Computed values

formula; space group; system; theory; remark; formation enthalpy [eV]
CdPbSTe; Pmm2; neutral S monovacancy (V_S) (next to 2 Cd and 4 Pb), 32-atom simulation cell, with respect to the elemental phases; r2SCAN+rVV10; -; 2.2
Ge₆MoV₂; C222; neutral vanadium on the Ge site (next to 5 Ge, 3 Mo and 2 V), 36-atom simulation cell, with respect to the elemental phases; HSE06; doubtful: it includes the strain energy of another functional's geometry; 0.4